At the r2SCAN level, a Br-for-B substitution in CuAl2-type Cr2B (1 in 8) shows a ΔE_sub of 6.3 eV.
According to rev-vdW-DF2, Na2CN2(100) surface in C2/m, monoclinic (9.5 Å film) has an ionisation energy of 4.2 eV.
At the r2SCAN level, Cd2Ge2AsP3 in C2 shows a mean P–neighbor distance (4 nearest neighbors) of 2.455 Å and a mean As–neighbor distance (4 nearest neighbors) of 2.535 Å.
At the r2SCAN level, a (10-10)-oriented film of CoPt2O6 (about 13 Å thick (on the ordered crystal's own axes)) (remark: doubtful) shows a workfunction of 5.6 eV.
At the HSE12 level, a C-for-H substitution in a sheet of LuHCl (1 in 8) (remark: doubtful: the run may have ended in a false, metastable or unconverged electronic or spin state) shows a calculated energy of the lowest unoccupied state relative to the highest occupied state of 0.627 eV.
At the PBEsol level, Ti3Ru in Fm-3m shows a second-order elastic constant C12 of 109.8 GPa, a second-order elastic constant C44 of 40.83 GPa, a highest spin moment of any atom of 0.540 μ_B, a VRH Poisson's ratio of 0.360, a polycrystalline P-wave velocity of 5.463 km s⁻¹ and an isotropic aggregate VS of 2.555 km s⁻¹.
At the PBEsol level, ordered In0.25Ga0.75P0.75Sb0.25 in P3m1, trigonal shows a bulk elastic modulus of 67 GPa.
According to HSE06, a neutral missing Pt atom in Zr2PtGa2 in P4/mbm, tetragonal (30-atom cell, from the pure elements) (remark: doubtful: it includes the strain energy of another functional's geometry) has a ΔEf of 4.5 eV.
According to r2SCAN+SOC, YIrBi(10-10) surface in P-62m, hexagonal (19.7 Å film) has a workfunction of 3.2 eV.
According to r2SCAN, a neutral missing O atom (site 1 of 10) in ordered Ta0.5Nb0.5VO5 in P1, triclinic (28-atom cell, from the pure elements) has a ΔEf of 1.8 eV.
At the BEEF-vdW level, CoAgCu in C2/m, monoclinic shows a density of electronic states g(E) within roughly 0.4 eV on either side of the Fermi level of 0.774 states/eV per atom, a spin polarisation in the vicinity of the Fermi level of -55.87 % and a highest spin moment of any atom of 1.611 μ_B.
According to r2SCAN, a neutral vanadium-on-Mn antisite defect in TiV2Mn in Immm, orthorhombic (36-atom cell, from the pure elements) has a ΔEf of 0.6 eV.